First-principles data

HgZn3S3Te [Cm], +1.5% uniaxial strain along [001], other dimensions held by DFT (LDA) (remark: doubtful: it includes the strain energy of another functional's geometry) -> energy relative to the unstrained cell 4.609 meV/atom
ordered LiCl0.5Br0.5 [P3m1], ε_biax = +2% in the (0001) plane by DFT-r2SCAN -> energy relative to the unstrained cell 2.021 meV/atom, mean in-plane stress, positive in tension 0.688 GPa
Ag [R-3m], uniaxially strained by +3% along [1-100], zero transverse strain by PET-OMAD-S (machine-learned potential) -> energy relative to the unstrained cell 6.812 meV/atom, uniaxial stress, positive in tension 4.363 GPa
GeO6Si2 [C2], ε_biax = -1.5% in the (001) plane by rigid-ion Morse (force field) -> energy relative to the unstrained cell 1.483 meV/atom, mean in-plane stress, positive in tension -1.177 GPa
α-quartz GeO2 [P3221], -0.75% [1-100] uniaxial strain by SevenNet-0 (machine-learned potential) -> energy relative to the unstrained cell 0.123 meV/atom, uniaxial stress, positive in tension -0.370 GPa
2H-AlCuO2 [P63/mmc], ε_biax = -1% in the (0001) plane by DFT-PBEsol -> energy relative to the unstrained cell 2.775 meV/atom
CaNiO6Si2 clinopyroxene, +1% [001] uniaxial strain by rigid-ion Morse (force field) -> energy relative to the unstrained cell 0.620 meV/atom, uniaxial stress, positive in tension 1.775 GPa
GeSi2 [Cm], +0.8% [010] uniaxial strain by GFN1-xTB (tight binding) -> energy relative to the unstrained cell 0.472 meV/atom, uniaxial stress, positive in tension 0.784 GPa
ZrMoO4 [P21], +4.5% uniaxial strain along [001], other dimensions held by DFT-PBEsol (remark: doubtful) -> energy relative to the unstrained cell 22.32 meV/atom
Al3As2Sb [P3m1], +1.5% [1-100] uniaxial strain by DFT-PBEsol -> energy relative to the unstrained cell 1.589 meV/atom, uniaxial stress, positive in tension 1.392 GPa
Al3GaO8Zn2 [Cm], (100) biaxial strain, ε∥ = +2.4%, ε⊥ = 0 by SevenNet-0 (machine-learned potential) -> energy relative to the unstrained cell 14.74 meV/atom, mean in-plane stress, positive in tension 8.974 GPa
HfMo3N6Ti2 [P3m1], ε_biax = -1.6% in the (0001) plane by PET-OMAD-S (machine-learned potential) -> energy relative to the unstrained cell 8.242 meV/atom, mean in-plane stress, positive in tension -8.630 GPa